Calculated properties

At the DFT-LDA level, wakefieldite (yttrium vanadate) (remark: doubtful: it includes the strain energy of another functional's geometry) shows a formation energy of -3.36 eV/atom. At the DFT (PBEsol) level, AgAu3In8 [P422] shows a formation energy of -0.15 eV/atom. At the rev-vdW-DF2 level, Se8SnV3 [P-3m1] shows a formation energy of -0.53 eV/atom. According to PET-OMat-S (machine-learned potential), MoN3Y [P21/m] has a formation energy of -1.00 eV/atom. At the LAK level, Cs3Ag2Cl3I2 [I4/mmm] (remark: doubtful: it includes the strain energy of another functional's geometry) shows a formation energy of -1.51 eV/atom. At the vdW-DF2 level, Ga2MgTe4 [R-3m] shows a formation energy of -0.48 eV/atom. At the DFT (PBEsol) level, Cs2LiSb [Cmcm] shows a formation energy of -0.48 eV/atom. At the r2SCAN meta-GGA level, TaWN [P3m1] shows a formation energy of -0.37 eV/atom. According to DFT (PBEsol), BaCo2Si2 [I4/mmm] has a formation energy of -0.52 eV/atom. At the DFT (PBEsol) level, AuCu7 [P-6m2] shows a formation energy of 0.00 eV/atom. At the r2SCAN meta-GGA level, Ru3Ti4 [R-3] shows a formation energy of -0.70 eV/atom. At the HSE06 hybrid DFT level, WMo8 [I4/mmm] (remark: doubtful: it includes the strain energy of another functional's geometry) shows a formation energy of 0.00 eV/atom. At the MS1 level, NbS3SeW [P21/m] (remark: doubtful: it includes the strain energy of another functional's geometry) shows a formation energy of -0.83 eV/atom. At the SevenNet-l3i5+D3(BJ) (machine-learned potential) level, CaCuF5 [C2/c] (remark: not the ground state) shows a formation energy of -2.49 eV/atom. At the SevenNet-0 (machine-learned potential) level, Br3HgRb [C2/m] shows a formation energy of -1.12 eV/atom. According to DFT-LDA, AgCNO [R-3] (remark: doubtful: it includes the strain energy of another functional's geometry) has a formation energy of 0.31 eV/atom.